monoclinic HfO2 [P21/c], Nb on Hf's site next to a vacancy of O, on the O site with 3 Hf neighbours at a mean 2.08 Å, net spin 0 μB at charge +3 and 1 μB at charge +2 by HSE06 + one-dimensional multiphonon theory (remark: the pair isn't bound at some charges; from an extrapolated curve; other routes probably dominate; such values missed their lab check badly, and real capture can be far faster) => direct multiphonon electron capture cross-section at 300 K, charge state +3 1.8e-19 cm², direct multiphonon electron capture cross-section at 150 K, charge state +3 4.4e-20 cm², direct multiphonon electron capture cross-section at 450 K, charge state +3 1e-18 cm², direct multiphonon rate coefficient for electron capture at T = 300 K into the defect with initial charge q = +3 1.7e-12 cm³/s, E$_a$ of the electron capture cross section around 300 K, defect initially in charge state +3 0.09 eV
wurtzite GaN [P63mc], interstitial Co, net spin 3 μB at charge +2 and 2 μB at charge +1 by HISS + one-dimensional multiphonon theory with HSE06 coupling (remark: other routes probably dominate; depends on where the coupling is taken; such values missed their lab check badly, and real capture can be far faster) => hole trapping cross-section at 300 K, direct multiphonon mechanism, trap charge +1 before capture 8.8e-23 cm²